DFT results

aminated monoclinic HfO2(001), with 3.8 bridging NH2 and 3.8 bridging OH per nm², then modified (added HF: 0.9 per nm²), recoil ejection of Hf(NH3) from the surface, single-trajectory MD, 19.27 eV recoil of the whole Hf(NH<sub>3</sub>) group along the outward surface normal, 5 Hf-O and 1 Hf-F bonds to the surface, Hf 2.72 Å below the highest atom, 1.06 nm² cell, 0 K | r2SCAN molecular dynamics (remark: may be off, as the trajectory didn't conserve energy well) | HfFO(OH) exit angle relative to the normal as it clears the surface 42 degrees | in-plane translational energy of HfFO(OH) on leaving the surface 0.78 eV | rotation-vibration kinetic energy of the HfFO(OH) fragment as it breaks free of the surface 0.74 eV | slab kinetic energy as HfFO(OH) clears the surface 5.69 eV | greatest atomic displacement in the substrate at the instant the recoiling HfFO(OH) escapes 3.04 Å